TASK run on RhAsS [P2_13, No. 198] finished: computed smallest vertical gap minus fundamental gap at the TASK level = 0.34 eV
TASK run on Na3InO3 [P-1] finished: computed smallest vertical gap minus fundamental gap at the TASK level = 0.00 eV